First-principles data

reaction Rh(cyclo[CH2CHCHCHCHCH])(MeCp)* → Rh(MeCp)* + cyclo[CH2CHCHCHCHCH]* on Rh(111) by harmonic transition-state theory on r²SCAN+rVV10//rev-vdW-DF2 (remark: the same calculation in rev-vdW-DF2 missed its lab check on barriers; an adsorbate's ring lies on the surface, and has nearly left its metal; the barrier may be too low, as DFT didn't follow the whole path; the barrier may be far too high, as the path may not begin at the reactant's lowest pose; the slab's lower magnetic state isn't used) => log10 of the forward rate constant in s⁻¹ at 200 °C 6.1, log10 of the forward rate constant in s⁻¹ at 300 °C 7.3, log10 of the forward rate constant in s⁻¹ at 400 °C 8.2
TaCl₅* scission to TaCl₄* + Cl* on Si-terminated TaSi₂ (10-12) precovered by 7.9 Cl nm⁻², 1.53 nm² surface supercell by harmonic transition-state theory on r²SCAN+rVV10//rev-vdW-DF2 (remark: the same calculation in rev-vdW-DF2 missed its lab check on clean surfaces' barriers; the surface itself rearranges; the layer rearranges into a lower form than its reference; the layer has a lower arrangement that the search missed; the saddle has no imaginary mode on a rigid slab; counts from the reactant's rearranged layer; the top may be too high, as its layer is in a higher form than the reactant's; may include a further rebuilding of the surface; may be too fast, as any rise to the separated fragments isn't counted) => log10 of the forward rate constant in s⁻¹ at 200 °C -8.8, log10 of the forward rate constant in s⁻¹ at 300 °C -5.2, log10 of the forward rate constant in s⁻¹ at 400 °C -2.7
reaction Al(N(CH3)2)3* → Al(N(CH3)2)2* + N(CH3)2* on Al-terminated RuAl(100) precovered with 1.9 tmm per nm², 1.61 nm² cell, tmm: trimethylenemethane by harmonic transition-state theory on RPBE//rev-vdW-DF2 (remark: may be too fast, as any rise to the separated fragments isn't counted; the reactant is unbound in this method, so this means little) => log10 of the forward rate constant in s⁻¹ at 200 °C 6.5, log10 of the forward rate constant in s⁻¹ at 300 °C 7.6, log10 of the forward rate constant in s⁻¹ at 400 °C 8.4
N₂O* → NO* + N* step on ruthenium(0001) carrying 1.9 preadsorbed 1,3-cyclohexadiene (chd) molecules per nm², 1.59 nm² cell, chd: 1,3-cyclohexadiene by harmonic transition-state theory on RPBE//rev-vdW-DF2 => log10 of the forward rate constant in s⁻¹ at 200 °C 11.1, log10 of the forward rate constant in s⁻¹ at 300 °C 11.4, log10 of the forward rate constant in s⁻¹ at 400 °C 11.6, log10 of the reverse rate coefficient in s⁻¹ per surface site at 300 °C, for unit coverages of the reacting species -5.0, log10 of the reactive sticking coefficient at 300 °C, neglecting site blocking by the layer -1.9